Ca2AlNbO6 [R-3, no. 148]
functional: r2SCAN
ΔE_f: -3.3 eV/atom

SrBe2BO4F [P31c, no. 159]
functional: r2SCAN
ΔE_f: -3.1 eV/atom

magnesium hafnate (MgHfO3) [R3c, no. 161]
functional: PBE0
ΔE_f: -3.3 eV/atom

TaW10Mo3As [P4mm, no. 99]
functional: r2SCAN
ΔE_f: -0.1 eV/atom

ordered Hf2In0.5Ga0.5N [Pmmn, no. 59]
functional: r2SCAN
ΔE_f: -1.2 eV/atom

Th2AlC [Pmma, no. 51], spin-unpolarized
functional: r2SCAN
ΔE_f: -0.3 eV/atom

ScUS3 [Cmcm]
functional: r2SCAN
ΔE_f: -2.1 eV/atom

La5Si3O13 [P63/m, no. 176]
functional: r2SCAN
ΔE_f: -3.5 eV/atom

laughing gas (N2O) [Pnma, no. 62]
functional: rev-vdW-DF2
ΔE_f: 0.0 eV/atom

Cs2NdTbTe4 [P2/m, no. 10]
functional: r2SCAN
ΔE_f: -1.7 eV/atom

Cs2Pt3 [R-3m]
functional: r2SCAN
ΔE_f: -0.1 eV/atom

Sb22Te3 [R3]
functional: r2SCAN+D4
ΔE_f: 0.0 eV/atom

Zn2Sn2SbP3 [C2]
functional: r2SCAN+rVV10
ΔE_f: -0.2 eV/atom

Ba7H12F2 [P-6, no. 174]
functional: r2SCAN
ΔE_f: -1.1 eV/atom

La4Mg3W3O18 [C2/m, no. 12]
functional: HSE06
ΔE_f: -2.9 eV/atom

MgMo3F20 [P-1]
functional: r2SCAN+U+rVV10
ΔE_f: -2.7 eV/atom

La3Co4Si3BI [Imm2, no. 44]
functional: r2SCAN
ΔE_f: -0.7 eV/atom

K3BaTcSb3F24 [Pmm2]
functional: r2SCAN
ΔE_f: -2.9 eV/atom

zavaritskite (bismuth oxide fluoride)
functional: r2SCAN
ΔE_f: -1.9 eV/atom

CuGeSiO5 [P21/m, no. 11]
functional: r2SCAN+U+rVV10
ΔE_f: -2.0 eV/atom

Hf9Al8B12 [P-3m1]
functional: r2SCAN
ΔE_f: -0.7 eV/atom

ScInO3 [Ibca, no. 73]
functional: r2SCAN
ΔE_f: -2.8 eV/atom

CuNiAsO4 [P-1, no. 2]
functional: r2SCAN+U
ΔE_f: -1.2 eV/atom

ZnSbTe [Pnma]
functional: r2SCAN
ΔE_f: -0.1 eV/atom

Y2Th4SnSe12 [C2/m, no. 12]
functional: r2SCAN+rVV10
ΔE_f: -1.8 eV/atom

lithium aluminum telluride (LiAlTe2) [P-4m2, no. 115]
functional: r2SCAN+rVV10
ΔE_f: -0.8 eV/atom

Ba2NbVC2N2 [Pmma, no. 51]
functional: r2SCAN
ΔE_f: -0.8 eV/atom

Rb2SrXeO6 [Fm-3m, no. 225]
functional: r2SCAN
ΔE_f: -1.0 eV/atom

MAX-phase V2GaC
functional: r2SCAN
ΔE_f: -0.6 eV/atom

HgMnTe3O12 [P2, no. 3]
functional: r2SCAN+U
ΔE_f: -1.1 eV/atom

ScAg3Hg2 [P21/m, no. 11]
functional: r2SCAN
ΔE_f: -0.2 eV/atom

K4CuCl5 [C2/m, no. 12]
functional: r2SCAN
ΔE_f: -1.9 eV/atom